Calculated properties

rev-vdW-DF2 run on CoH(PF3)4* → CoH(PF3)3* + PF3* on Co-precovered, Si-terminated CoSi2(111) (6.1 Co/nm²), A = 1.49 nm² (remark: this method missed its lab check on clean surfaces' barriers; an adsorbed state may be short-lived; the program warned about an electronic state; no saddle, as the path falls straight to the products; further bonds break past the saddle; the top lies below the separated reactants or products) finished: activation energy along the proposed path, from the adsorbed reactant = -0.01 eV
r²SCAN+rVV10//rev-vdW-DF2 run on reaction Ru(C2H5)Cp(CO)2* → Ru(C2H5)(CO)2* + (Cp)* on Ru(0001) precovered with 1.3 (Cp) per nm², A = 1.59 nm² (remark: the same calculation in rev-vdW-DF2 missed its lab check on clean surfaces' barriers; no saddle, and the path may rise further) finished: activation energy along the proposed path, from the adsorbed reactant = 0.14 eV, Ea,app along the proposed path (gas-phase reactant as reference) = -3.09 eV
rev-vdW-DF2 run on SiH3N(CH3)2* → SiH2N(CH3)2* + H* over Si-terminated NbSi2(10-12) in the presence of 3.9 N(CH3)2 per nm², A = 1.53 nm² (remark: this method missed its lab check on clean surfaces' barriers; an adsorbed state may be short-lived; the layer rearranges into a higher form than its reference, and a lower one may exist; getting through the layer probably has a higher barrier; no saddle, as the path falls straight to the products; the top lies below the separated reactants or products) finished: activation energy along the proposed path, from the adsorbed reactant = -0.04 eV
r²SCAN+rVV10//rev-vdW-DF2 run on reaction Si2H6* → 2 SiH3* on Ni/Si-terminated NiSi(111) precovered with 1.9 Me-amd per nm², 1.54 nm² cell, Me-amd: N,N'-dimethylacetamidinate (remark: the same calculation in rev-vdW-DF2 missed its lab check on clean surfaces' barriers; an adsorbed state may be short-lived; the search may have missed a lower arrangement of the layer; the barrier may be far too high, as the top wasn't joined to the reactant; getting through the layer probably has a higher barrier; no saddle, as the path falls straight to the products) finished: activation energy along the proposed path, from the adsorbed reactant = 0.33 eV
r²SCAN+rVV10//rev-vdW-DF2 run on dissociation of adsorbed Al(CH3CH(CH2)CH3)(cyclopentadienyl) into adsorbed Al(CH3CH(CH2)CH3) and adsorbed cyclopentadienyl on the Al-terminated (10-11) surface of Ni2Al3 (remark: the same calculation in rev-vdW-DF2 missed its lab check; no saddle, as the path falls straight to the products) finished: activation energy along the proposed path, from the adsorbed reactant = 0.28 eV
optB88-vdW//rev-vdW-DF2 run on reaction MoO2(acac)2* → MoO2(acac)* + acac* on Mo(111), acac: acetylacetonate (remark: the same calculation in rev-vdW-DF2 missed its lab check; no saddle, as the path falls straight to the products) finished: activation energy along the proposed path, from the adsorbed reactant = 0.17 eV
RPBE//rev-vdW-DF2 run on reaction Co(iPr-amd)2* → Co(iPr-amd)* + iPr-amd* on Co/Si-terminated CoSi(100) precovered with 5.1 Cl per nm², 1.56 nm² cell, iPr-amd: N,N'-diisopropylacetamidinate (remark: includes a transfer of charge that depends on the cell, and is probably overstated; the surface itself rearranges; the layer rearranges into a higher form than its reference, and a lower one may exist; a lower path may have been missed; no saddle was found on the path; may be bound too weakly, as this method favours another spin) finished: activation energy along the proposed path, from the adsorbed reactant = 5.18 eV
optB88-vdW//rev-vdW-DF2 run on reaction Al(iPr-amd)I* → Al(iPr-amd)* + I* on Al-terminated NiAl(100), iPr-amd: N,N'-diisopropylacetamidinate (remark: the same calculation in rev-vdW-DF2 missed its lab check; the barrier may be far too high, as the top wasn't joined to the reactant; no saddle, as the path falls straight to the products) finished: activation energy along the proposed path, from the adsorbed reactant = 0.37 eV
r²SCAN+rVV10//rev-vdW-DF2 run on reaction Sc(Me-amd)Cp2* → Sc(Me-amd)(Cp)* + (Cp)* on Al/Sc-terminated Al3Sc(111) precovered with 6.9 H per nm², 2.03 nm² cell, Me-amd: N,N'-dimethylacetamidinate (remark: the same calculation in rev-vdW-DF2 missed its lab check on clean surfaces' barriers; the search may have missed a lower arrangement of the layer; the barrier may be far too high, as the top wasn't joined to the reactant; no saddle, as the path falls straight to the products) finished: activation energy along the proposed path, from the adsorbed reactant = 0.78 eV
optB88-vdW//rev-vdW-DF2 run on the reaction Al(MeCp)I* → Al(MeCp)* + I* on Al-terminated D023-ZrAl3(110) (remark: the same calculation in rev-vdW-DF2 missed its lab check; no saddle was found on the path) finished: activation energy along the proposed path, from the adsorbed reactant = 0.00 eV
RPBE//rev-vdW-DF2 run on dissociation SiH2Cl2* → SiHCl2* + H* on the mixed Ru/Si-terminated RuSi(110) surface (CsCl structure) precovered with 16.5 Ru atoms per nm², A = 0.97 nm² (remark: the program warned about an electronic state; an adsorbed state may be short-lived; it may split as it lands; the surface itself rearranges; no saddle was found on the path; further bonds break past the saddle; the reactant is unbound in this method, so this means little; the top lies below the separated reactants or products) finished: activation energy along the proposed path, from the adsorbed reactant = -0.17 eV
r²SCAN+rVV10//rev-vdW-DF2 run on decomposition of adsorbed SiBr2N(CH3)2 to adsorbed SiBrN(CH3)2 and adsorbed Br on silicon-terminated HfSi(210) (indexed with b < c < a) (remark: the same calculation in rev-vdW-DF2 missed its lab check; a bond is so stretched that an adsorbate may be little more than its pieces; no saddle was found on the path) finished: activation energy along the proposed path, from the adsorbed reactant = 0.00 eV
rev-vdW-DF2 run on the reaction O3* → O2* + O* on Ir(111) precovered with 2.9 PF3 per nm², 1.03 nm² cell (remark: this method missed its lab check on clean surfaces' barriers; a stray imaginary mode, so a lower structure may lie near; an adsorbed state may be short-lived; it may split as it lands; no saddle, as the path falls straight to the products; the top lies below the separated reactants or products) finished: activation energy along the proposed path, from the adsorbed reactant = -0.02 eV
optB88-vdW//rev-vdW-DF2 run on the reaction Rh(C2H4)2(Cp)* → Rh(C2H4)2* + (Cp)* on Rh(211) precovered with 11.2 H per nm², 1.78 nm² cell (remark: the same calculation in rev-vdW-DF2 missed its lab check on clean surfaces' barriers; an adsorbate's ring lies on the surface, and has nearly left its metal; an adsorbed state may be short-lived; no saddle, as the path falls straight to the products) finished: activation energy along the proposed path, from the adsorbed reactant = 0.17 eV
RPBE//rev-vdW-DF2 run on SiH2I2* → SiHI2* + H* over Si-terminated TaSi2(10-12) in the presence of 3.9 N(CH3)2 per nm², A = 1.53 nm² (remark: an adsorbed state may be short-lived; it may split as it lands; the layer rearranges into a higher form than its reference, and a lower one may exist; the barrier may be far too high, as the top wasn't joined to the reactant; no saddle, as the path falls straight to the products; the reactant is unbound in this method, so this means little) finished: activation energy along the proposed path, from the adsorbed reactant = 1.70 eV
rev-vdW-DF2 run on reaction Al(Me-amd)(CH3)2* → Al(CH3)2* + Me-amd* on Al/Cu-terminated η2-CuAl(001) (axes b < c < a), Me-amd: N,N'-dimethylacetamidinate (remark: this method missed its lab check; no saddle was found on the path) finished: activation energy along the proposed path, from the adsorbed reactant = 0.32 eV, Ea,app along the proposed path (gas-phase reactant as reference) = -1.59 eV
optB88-vdW//rev-vdW-DF2 run on the reaction IrH(PF3)4* → Ir(PF3)4* + H* on Al/Ir-terminated IrAl(110) (remark: the same calculation in rev-vdW-DF2 missed its lab check; the barrier may be far too high, as the top wasn't joined to the reactant; no saddle, as the path falls straight to the products; further bonds break past the saddle) finished: activation energy along the proposed path, from the adsorbed reactant = 0.71 eV, Ea,app along the proposed path (gas-phase reactant as reference) = -0.06 eV
optB88-vdW//rev-vdW-DF2 run on reaction Ni(CO)* → Ni* + CO* on Ni-terminated δ-Ni2Si(100) (axes b < a < c) precovered with 5.7 CO per nm², A = 1.05 nm² (remark: the same calculation in rev-vdW-DF2 missed its lab check on clean surfaces' barriers; the surface itself rearranges; no saddle, and the path may rise further) finished: activation energy along the proposed path, from the adsorbed reactant = 0.82 eV
RPBE//rev-vdW-DF2 run on the reaction HfCp(NH)Cl3* → Hf(HCl)CpNCl2* on Hf/N-terminated HfN(100) (remark: probably too high; no saddle, and the path may rise further; the top lies below the separated reactants or products) finished: activation energy along the proposed path, from the adsorbed reactant = 2.94 eV
optB88-vdW//rev-vdW-DF2 run on conversion of the ring species cyclo[CH(O)CH2CH2CHCHCH2CH2CH]* to cyclo[C(O)CH2CH2CHCHCH2CH2CH]* with release of H* onto Pt(111) (remark: the same calculation in rev-vdW-DF2 missed its lab check; the barrier may be far too high, as the top wasn't joined to the reactant; no saddle, as the path falls straight to the products) finished: activation energy along the proposed path, from the adsorbed reactant = 0.29 eV
optB88-vdW//rev-vdW-DF2 run on Co(CO)4(ads) → Co(CO)3(ads) + CO(ads) on CoAl(110) (Al/Co termination, Al precoverage 14.3 nm⁻²), A = 0.91 nm² (remark: the same calculation in rev-vdW-DF2 missed its lab check on clean surfaces' barriers; the surface itself rearranges; no saddle was found on the path) finished: activation energy along the proposed path, from the adsorbed reactant = 0.29 eV, Ea,app along the proposed path (gas-phase reactant as reference) = -2.28 eV
optB88-vdW//rev-vdW-DF2 run on reaction PtF6* → PtF5* + F* on Si-terminated PtSi(011) (axes b < a < c) precovered with 3.8 CH3 per nm², A = 1.58 nm² (remark: the same calculation in rev-vdW-DF2 missed its lab check on clean surfaces' barriers; an adsorbed state may be short-lived; it may split as it lands; no saddle, as the path falls straight to the products; further bonds break past the saddle; the top lies below the separated reactants or products) finished: activation energy along the proposed path, from the adsorbed reactant = -0.13 eV